Calculated properties

crystal & space group & system & method & net spin on all the Cr atoms [electrons] & net spin on all the Ge atoms [electrons] & net spin on all the O atoms [electrons] \\
\hline
rutile GeO2 & P42/mnm & Cr on Ge's site, charge 0, spin 1, about D2h symmetry & r2SCAN on HSE06 geometries & 1.97 & 0.04 & -0.01 \\